First-principles data

| formula | space group | system | theory | remark | total spin magnetic moment of the cell [Bohr magnetons] | largest atomic spin magnetic moment [Bohr magnetons] |
|---|---|---|---|---|---|---|
| NaCaCrH6 | F-43m | Ni substituting for Cr, 1 in 4 | DFT (PBEsol) | doubtful: the moment doesn't fit the electron count, so bands are partly filled on this k-mesh | 8.148 | 1.929 |
| Ba2WO5 | Pnma | Au substituting for W, 1 in 4 | r2SCAN+D3(BJ) | - | 1 | 0.181 |